DFT results

Within HSE06+D3(BJ), rhombohedral antimony selenide in R-3m (remark: doubtful: the step to a band edge, which was taken from another method's bands, may not hold here) is found to have a theoretical band gap of 0.00 eV. Experiment gives Sb2Se3 (phase not stated) a band gap of 1.2 eV (direct, approximate).
Within GGA-PBE, a neutral palladium vacancy in L12 Pd3Pt (32 atoms/cell) is found to have a mean outward shift of the defect site's first shell of neighbours of -0.053 Å and a largest shift of a host atom of 0.073 Å.
Within GGA-PBEsol, a film with its surfaces parallel to the (110) planes of tungsten (ca. 11 Å thick, outermost tungsten exchanged for gold) is found to have a mean distance to the nearest neighbour of 2.710 Å, a height between the outermost atoms of 9.014 Å and a distance from a replaced site to the nearest atom of the rest of the film of 2.803 Å.
A neutral Te vacancy (site 3 of 3) in Sb4S3Te3 in P1 (40-atom cell, from the pure elements) was studied in PBE+D3(BJ), where its defect formation energy equals 1.31 eV.
Within GGA-PBEsol, lead incorporated on the sodium sublattice in monoclinic NaMgBO3 in C2/c (1/6 substitution) is found to have a net spin moment of the cell of 1 μB and a largest spin moment on one atom of 0.152 μB.
the orthorhombic InGaAlP3(010) surface in Imm2 (t_film = 7.9 Å) was studied in r2SCAN+rVV10, where its electron affinity equals 4.18 eV.
Within HSE06@PBE, the (100) surface of rutile GeO2 in P42/mnm (13.3 Å film) is found to have a theoretical band gap of 3.73 eV. Measurements on bulk GeO2 (rutile, P42/mnm) find a band gap of 4.6 eV.
Within LDA, the tetragonal HfCoNiSi2(100) surface in I-4m2 (t_film = 7.4 Å) is found to have a density of states within about 0.2 eV of the Fermi level of 0.757 states/eV per atom.
Within PET-OMAD-S (machine-learned potential), the orthorhombic Cu2ClBr(010) surface in Pmc2_1 (t_film = 13.2 Å) is found to have a surface energy of -0.08 J/m2.
Within MACE-MPA-0 (machine-learned potential), triclinic Na2Li2B2O5 in P1 is found to have a shear modulus (Hill average) of 26.38 GPa, a Young's modulus (Hill average) of 68.38 GPa, a highest zone-centre vibration of the computed cell of 1333 cm⁻¹, an energy of mixing from Na4B2O5 and Li4B2O5 in the C2/c structure of 9.679 meV/atom, a Poisson's ratio (Hill average) of 0.296 and a longitudinal speed of sound in a polycrystal of 6.318 km/s.
A free-standing 2D crystal of Pd5AlI2 was studied in GGA-PBEsol, where its lattice constant a equals 4.025 Å and its height between the outermost atoms equals 7.138 Å.
orthorhombic CoNiCuAl3 in Amm2 was studied in r²SCAN, where its volume equals 11.9 Å³/atom.
Germanium incorporated on the nitrogen sublattice (next to 3 V) in rhombohedral Sb3V3N8 in R3 (1/16 substitution) was studied in GGA-PBE, where its lattice constant a equals 10.42 Å, its lattice constant c equals 7.363 Å, its mean distance from the doped site to its 3 nearest neighbours equals 2.385 Å and its change in volume per atom equals 9.060 %.
Within GGA-PBEsol, a neutral hydrogen interstitial defect in monoclinic Ge3Sn3N8 in C2 (28 atoms/cell) is found to have a largest shift of a host atom of 0.162 Å.
Within PET-OMAD-S (machine-learned potential), the cubic strontium disilicide(001) surface (t_film = 8.1 Å) is found to have a surface energy of 0.81 J/m2.
Within WC, a film with its surfaces parallel to the (10-10) planes of silver (ca. 7 Å thick, outermost silver exchanged for gold) is found to have a work function of 4.75 eV.